{"compound": "reaction Hf(N(CH3)2)3N* + H* → Hf(N(CH3)2)2N* + HN(CH3)2* on Hf/N-terminated HfN(100)", "method": "r2SCAN+rVV10//rev-vdW-DF2", "remark": "this method puts whole depositions too far uphill", "reaction energy relative to isolated adsorbed species, without coadsorbate interactions [eV]": 0.92}
{"compound": "SiH2Cl2* → SiHCl2* + H* on NiSi2(111), Si-terminated, 5.2 CH2CHCH2 nm⁻² precoverage", "system": "periodic surface cell of 1.15 square nanometres", "method": "r2SCAN+rVV10//rev-vdW-DF2", "remark": "not checked against measurements; the surface itself rearranges; the layer has a lower arrangement that the search missed; the search may have missed a lower arrangement of the layer", "reaction energy relative to isolated adsorbed species, without coadsorbate interactions [eV]": -0.31}
{"compound": "(100) surface of Si0.5Ge0.5 in the 2×1 reconstruction with one F at each end of every dimer", "system": "etch step (*Ge)(*Si)(*SiF)GeF + H(g) → (*Ge)(*Si)GeHF + *SiF• (H• breaking the Ge-Si dimer bond, from the Ge side), at a site with one Ge that starts bonded to F at 1.75, Si at 2.40, Si at 2.47 and Ge at 2.44 Å, whose 2.47 Å bond breaks, 1.22 nm² cell", "method": "r2SCAN+rVV10", "remark": "not checked against measurements; one random arrangement of the alloy", "reaction energy E_rxn of product formation at the best site located, referenced to infinitely separated reactants [eV]": -1.48}
{"compound": "hydrogenated amorphous silicon carbide (SiC:H) with 42% H (modelled as Si40C44H60)", "system": "reaction Si-C + HCl → Si-Cl + H-C of one molecule with one Si-C bond, at one 1.92 Å bond picked as typical, with the attacked Si bonded to 4 C, and the leaving C to 2 H and 2 Si at angles of 103°, 109° and 120° to the bond", "method": "r2SCAN on r2SCAN+rVV10 geometries", "remark": "the same calculation in r2SCAN+rVV10 missed its lab check on reaction energies; the glass is a bond-switching model", "net reaction energy E_rxn (reference: molecule in vacuum and empty glass matrix, negative values favorable) [eV]": 1.99}
{"compound": "the reaction Ir(CH2CHCHCH2)(Cp)* → Ir(CH2CHCHCH)(Cp)* + H* on Ir(100)", "method": "optB88-vdW//rev-vdW-DF2", "remark": "this method puts whole depositions too far uphill", "reaction energy relative to isolated adsorbed species, without coadsorbate interactions [eV]": -3.71}
{"compound": "amorphous Ta3N5", "system": "reaction Ta-N + HCl → Ta-Cl + H-N of one molecule with one Ta-N bond, at one 1.94 Å bond picked for a low product, with the attacked Ta bonded to 5 N, and the leaving N to 3 Ta at angles of 100° and 102° to the bond", "method": "r2SCAN+rVV10", "remark": "this method missed its lab check on reaction energies; a learned potential made the glass; other bonds change too; the search is unsure in glasses with a metal; the molecule falls apart with no barrier; the attacked bond doesn't fully break", "net reaction energy E_rxn (reference: molecule in vacuum and empty glass matrix, negative values favorable) [eV]": -1.15}
{"compound": "decomposition of surface-bound SiFI2 to surface-bound SiI2 and F on Si-terminated ZrSi2(021) (c < a < b)", "method": "rev-vdW-DF2", "remark": "not checked against measurements", "reaction energy relative to isolated adsorbed species, without coadsorbate interactions [eV]": -0.29}
{"compound": "reaction Ru(acac)(CO)2* → Ru(acac)(CO)* + CO* on Al/Ru-terminated RuAl(110)", "system": "acac: acetylacetonate", "method": "RPBE//rev-vdW-DF2", "remark": "this method puts whole depositions too far uphill", "reaction energy relative to isolated adsorbed species, without coadsorbate interactions [eV]": -0.17}